Simulation summary

According to HSE06 hybrid DFT, Zr₄HfSiN₂ [No. 187] ((0001) plane strained biaxially by -1.2%) has a theoretical band gap of 0.0 eV. According to vdW-DF-cx, Ta₂Te₃ [No. 12] has a theoretical band gap of 0.0 eV. At the vdW-DF3-opt1 level, Ta₂SiC [No. 194] shows a theoretical band gap of 0.0 eV. According to HSE06 hybrid DFT, La₃Ru₂Zn₄ [No. 12] has a theoretical band gap of 0.0 eV. In experiments on unstrained Y2O3 (Ia-3), the band gap is 5.6 eV (approximate). At the GW (G0W0 from HSE06) level, monoclinic Y2O3 [C2/m] (+3% biaxial strain in the (010) plane) shows a theoretical band gap of 6.1 eV. At the optB86b-vdW level, Ni5Sn2 [P4/mmm] (on the lattice of Pt5Sn2) shows a theoretical band gap of 0.0 eV. According to WC, Sr₂AuCuP₂ [No. 187] has a theoretical band gap of 0.0 eV. According to PBEsol+D3(BJ), K3Ag2AuAs2 [C2/m] (+2.4% biaxial strain in the (001) plane) has a theoretical band gap of 1.1 eV. According to HSEsol, CoNi₃Cu₂ [No. 164] has a theoretical band gap of 0.0 eV. At the r2SCAN+D3(BJ) level, TaW₂S₆ [No. 8] (uniaxially strained by +0.8% along [010]) shows a theoretical band gap of 0.0 eV. According to HSE06 hybrid DFT, SrZnF₄ [No. 88] has a theoretical band gap of 7.6 eV. At the RS-DDH level, CaSnTeO₆ [No. 149] (uniaxially strained by +3% along [11̄00]) shows a theoretical band gap of 5.5 eV. At the DFT (PBEsol) level, RbAgRuCl₆ [No. 149] (remark: doubtful: the gap is so narrow that the bands may be crossed or inverted) shows a theoretical band gap of 0.1 eV. According to GLLB-SC, Al2PSb [I-42d] (-0.8% uniaxial strain along [100]) has a theoretical band gap of 2.1 eV. According to PBEsol+DMFT, FeC₆Sn₂N₆ [No. 147] has a theoretical band gap of 3.6 eV. At the vdW-DF-C09 level, MgHgSn₂O₆ [No. 146] shows a theoretical band gap of 1.2 eV. According to rVV10, FePd₃Ni₄ [No. 139] has a theoretical band gap of 0.0 eV. According to DFT (PBEsol), BaYCu₂Si₂ [No. 164] (keeping the BaYCu₂Ge₂ lattice) has a theoretical band gap of 0.0 eV. At the B3PW91 level, Pb₄H₆Cl₁₀Si₄ [No. 2] (-3.6% strain along [100], no Poisson relaxation) shows a theoretical band gap of 3.3 eV. At the r2SCAN+D3(BJ) level, C₁₈H₈B₂N₄O₄ [No. 2] (under an applied pressure of 1 GPa) shows a theoretical band gap of 0.5 eV. Experiment gives HfTiO4 (orthorhombic, Pbcn) an optical gap of 3.42 eV (film, as deposited, indirect allowed transition, XPS Hf:Ti 0.48:0.52, optical absorption). According to DFT-LDA, hafnium titanate (HfTiO₄) [No. 6] has a theoretical band gap of 2.2 eV. At the HSE06 hybrid DFT level, wolframite indium tantalate [No. 13] ((001) plane strained biaxially by -0.5%) shows a theoretical band gap of 5.3 eV. According to rVV10, W₂MoS₅Te [No. 156] has a theoretical band gap of 0.3 eV. According to HSE06+D3(BJ), C₃H₅N₅ [No. 14] has a theoretical band gap of 5.1 eV.